{"compound": "hafnium monocarbide", "space_group": "Fm-3m", "system": "at the lattice parameters of HfN", "method": "DFT-PBE", "bulk modulus B [GPa]": 318, "observed": "unstrained HfC (Fm-3m): bulk modulus 241 GPa (298 K)"}
{"compound": "InScN2", "space_group": "Imma", "method": "MACE-MPA-0+D3(BJ) (machine-learned potential)", "bulk modulus B [GPa]": 193}
{"compound": "CoRhNiAl3", "space_group": "P4mm", "method": "PET-OMat-S (machine-learned potential)", "bulk modulus B [GPa]": 171}
{"compound": "Ni3Co3FeMn", "space_group": "P-4m2", "method": "SevenNet-0 (machine-learned potential)", "bulk modulus B [GPa]": 126}
{"compound": "MnFe", "space_group": "Pm-3m", "method": "MEAM (force field)", "bulk modulus B [GPa]": 155}
{"compound": "Ga6N5P", "space_group": "P3m1", "method": "GFN1-xTB (tight binding)", "bulk modulus B [GPa]": 85}
{"compound": "Al4TeSeS2", "space_group": "P3m1", "method": "r2SCAN+D3(BJ)", "bulk modulus B [GPa]": 31}
{"compound": "SnCsI2Br perovskite", "space_group": "P4/mmm", "method": "DFT-PBEsol", "bulk modulus B [GPa]": 19}
{"compound": "zinc tin trioxide", "space_group": "Cm", "method": "MACE-MPA-0 (machine-learned potential)", "bulk modulus B [GPa]": 98}
{"compound": "GaInSb2", "space_group": "R-3m", "method": "DFT-PBEsol", "bulk modulus B [GPa]": 60}
{"compound": "SnSi5", "space_group": "P31m", "method": "GFN1-xTB (tight binding)", "bulk modulus B [GPa]": 80}
{"compound": "Ru4GeSi3", "space_group": "R3", "method": "SevenNet-0 (machine-learned potential)", "bulk modulus B [GPa]": 51}
{"compound": "Ru3Ta", "space_group": "Pm-3m", "method": "DFT-PBE", "bulk modulus B [GPa]": 279}
{"compound": "Ni6FeMn", "space_group": "P4/mmm", "method": "SevenNet-l3i5 (machine-learned potential)", "bulk modulus B [GPa]": 177}
{"compound": "In5PAs2Sb2", "space_group": "R3m", "method": "PET-MAD-S 1.6 (machine-learned potential)", "bulk modulus B [GPa]": 51}
{"compound": "Co3Ni3GeSi2", "space_group": "Pm", "method": "MACE-MPA-0 (machine-learned potential)", "bulk modulus B [GPa]": 184}
{"compound": "ZnTe2O5", "space_group": "Pbcn", "method": "MACE-MPA-0 (machine-learned potential)", "bulk modulus B [GPa]": 61}
{"compound": "Zn4Hg4S7Se", "space_group": "P3m1", "method": "PET-OMat-S (machine-learned potential)", "bulk modulus B [GPa]": 56}
{"compound": "Sn2Mo", "space_group": "P6_222", "system": "at the lattice parameters of MoPb2", "method": "DFT (LDA)", "bulk modulus B [GPa]": 76}
{"compound": "CsCl-type TlI", "space_group": "Pm-3m", "method": "DFT-PBE", "bulk modulus B [GPa]": 17, "observed": "TlI (Cmcm): bulk modulus 17.1 GPa"}
{"compound": "spinel tin(IV) nitride", "space_group": "Fd-3m", "method": "DFT-PBE", "bulk modulus B [GPa]": 136, "observed": "bulk modulus 149 GPa (γ, spinel, equation of state)"}
{"compound": "AlSb", "space_group": "F-43m", "system": "on the lattice of GaSb", "method": "PBE+D3(BJ)", "bulk modulus B [GPa]": 57, "observed": "unstrained AlSb (F-43m): bulk modulus 58.1 GPa"}
{"compound": "YGa4InN6", "space_group": "Cm", "method": "GFN1-xTB (tight binding)", "bulk modulus B [GPa]": 91}
{"compound": "wolfram", "space_group": "Im-3m", "method": "DFT-PBE", "bulk modulus B [GPa]": 304, "observed": "bulk modulus 323.2 GPa (300 K)"}